DFT results

Crystal & Space group & System & Theory & Remark & Result & experiment \\
\hline
InGaO3 & R3c & - & DFT-r2SCAN & - & calculated E$_{g}$^dir 2.197 eV & InGaO3 (β-Ga2O3 type, C2/m): band gap = 3.3 eV (approximate) \\
MgAgHgSn & F$\bar{4}$3m, #216 & - & DFT-PBEsol & - & mean atomic volume 21.1 Å³ per atom & - \\
CdS & P6$_{3}$mc, #186 & pressurized to 3 GPa & DFT-PBE & - & m$_{h}$* (harmonic average over directions) 0.318 m₀ & CdS (wurtzite, zincblende) at ambient pressure: hole mass = 0.8 m_e (300 K) \\
Cd3ZnTe2Se2 & Cmm2 & -0.75% uniaxial strain along [010] & B3LYP & - & calculated E$_{g}$^dir 1.920 eV & - \\
ordered Na$_{0.5}$Li$_{0.5}$H & P4/mmm, #123 & -2% (001) biaxial strain & DFT-PBEsol & - & cell parameter a 3.094 Å; c-axis lattice parameter 4.486 Å; density ρ 1.236 g/cc; mean NN distance 2.188 Å; shortest H–X distance (X in the first shell) 2.188 Å; longest H bond length in the first coordination shell 2.243 Å & - \\
Y3NTe3 & P-62m & - & DFT-PBE & - & mean atomic volume 28.6 Å³ per atom & - \\
SiO$_{2}$ & P6$_{2}$22, #180 & +2% (10$\bar{1}$0) biaxial strain & MACE-MPA-0 (machine-learned potential) & - & strain energy 7.476 meV atom⁻¹; average of the two in-plane principal stresses (tension taken as positive) 4.265 GPa & - \\
Li2Al2SiGe3O12 & P1 & - & rSCAN & - & m$_{h}$* (harmonic average over directions) 2.399 m₀ & - \\
ordered NbAs$_{0.5}$P$_{0.5}$ & Imm2, #44 & -2.25% (001) biaxial strain & DFT-PBEsol & - & cell parameter a 3.279 Å; lattice constant b 3.326 Å; c-axis lattice parameter 11.72 Å; density ρ 7.577 g/cc; mean NN distance 2.520 Å; shortest P–X distance (X in the first shell) 2.503 Å & - \\
ordered Si$_{0.5}$Ge$_{0.5}$O$_{2}$ & I4$_{1}$md, #109 & - & revTPSS & - & average electron effective mass 0.34 m₀ & - \\
Mg$_{2}$CdZnO$_{4}$ & P3m1, #156 & +6.75% shear deformation between [1$\bar{1}$00] and [0001] & MACE-MPA-0 (machine-learned potential) & - & strain energy 5.737 meV atom⁻¹; τ 2.093 GPa & - \\
NiPt & Pm$\bar{3}$m, #221 & pressurized to 1.5 GPa & DFT-PBEsol & - & cell parameter a 2.938 Å; density ρ 16.62 g/cc; mean NN distance 2.544 Å; mean distance d$_{avg}$ of the 8 nearest atoms from the Pt site 2.544 Å & - \\
YSc$_{2}$In$_{2}$N$_{5}$ & R3m, #160 & +1% (0001) biaxial strain & DFT-PBEsol & - & mean atomic volume 12.5 Å³ per atom & - \\
LiVF$_{4}$ & I4$_{1}$md, #109 & - & DFT-PBEsol & - & ΔH$_{f}$ -2.90 eV per atom & - \\
δ-WN & P$\bar{6}$m2, #187 & +1.5% (0001) biaxial strain & DFT-PBEsol & - & lowest optical phonon frequency at Γ (imaginary shown as negative) 458.8 cm⁻¹ & - \\
Sc$_{2}$PbSnO$_{6}$ & P4/mmm, #123 & - & vdW-DF-C09 & doubtful: the average over energy may be far from the value at the Fermi level itself, and can even change the other way & density of electronic states g(E) within roughly 0.2 eV on either side of the Fermi level 1.034 states/eV per atom & - \\
Cr$_{3}$PtN & Pm$\bar{3}$m, #221 & FM & rSCAN & - & magnetization M 1.25 μB per atom & - \\
SnSi3O8 & C2/m & at 6 GPa & DFT-HSE06 & - & calculated band gap 5.61 eV & - \\
WSiC2 & P3m1 & - & DFT-PBE & - & density of electronic states g(E) within roughly 0.2 eV on either side of the Fermi level 0.346 states/eV per atom & - \\
Re2FeCo20B6 & Fm-3m & - & DFT-PBE & - & mean atomic volume 9.8 Å³ per atom & - \\
TlI & - & nanosheet, biaxially strained in plane by +0.5% & DFT-PBEsol & without LO-TO splitting & highest phonon wavenumber at q = 0 (without LO–TO splitting) 90 cm⁻¹ & - \\
NaAs & P2$_{1}$2$_{1}$2$_{1}$, #19 & pressurized to 3 GPa & DFT-PBEsol & - & m$_{h}$* (harmonic average over directions) 0.591 m₀ & - \\
ordered ZnSe$_{0.5}$Te$_{0.5}$ & P$\bar{4}$m2, #115 & +0.5% (100) biaxial strain & PBE0 & - & calculated E$_{g}$^dir 2.588 eV & unstrained ZnSe0.5Te0.5 (alloy, F-43m): band gap = 2.12 eV \\
Ti6AlSiC4 & P-6m2 & +2% biaxial strain in the (0001) plane & DFT-PBEsol & - & ε$_{⊥}$ (normal to the (0001) plane) -1.042 % & - \\
orthorhombic ordered PbS$_{0.25}$Se$_{0.25}$Te$_{0.5}$ & Pmm2 & (010) biaxial strain, ε = +1.6% & PET-OMAD-S (machine-learned potential) & - & strain energy 5.784 meV atom⁻¹; average of the two in-plane principal stresses (tension taken as positive) 1.768 GPa & - \\
rhombohedral BiAlO$_{3}$ & R3c, #161 & optimized at 2.5 GPa from an initial R3c cell & PBE0@PBE & - & calculated E$_{g}$^dir 5.011 eV & - \\
Pt$_{2}$NiAg$_{2}$Cu$_{7}$ & Pmm2, #25 & +2% (001) biaxial strain & SevenNet-l3i5 (machine-learned potential) & - & strain energy 4.388 meV atom⁻¹; average of the two in-plane principal stresses (tension taken as positive) 2.454 GPa & - \\
SnSi$_{2}$O$_{6}$ & C222, #21 & - & DFT (LDA) & - & mean atomic volume 15.6 Å³ per atom & - \\
Zr$_{3}$Ge$_{3}$N$_{8}$ & C2, #5 & -1% (100) biaxial strain & SevenNet-l3i5 (machine-learned potential) & - & strain energy 1.397 meV atom⁻¹; average of the two in-plane principal stresses (tension taken as positive) -1.712 GPa & - \\
TaWCN & R3m, #160 & - & MACE-MPA-0 (machine-learned potential) & - & lowest optical phonon frequency at Γ (imaginary shown as negative) 45.58 cm⁻¹ & - \\
NbC & P$\bar{6}$m2, #187 & - & RPBE & - & density of electronic states g(E) within roughly 0.2 eV on either side of the Fermi level 0.806 states/eV per atom; mean magnitude of the group velocity on the Fermi surface 3.696 10⁵ m/s & - \\
MgCdHgSe3 & P3m1 & - & DFT-r2SCAN & - & m$_{h}$* (harmonic average over directions) 0.196 m₀ & - \\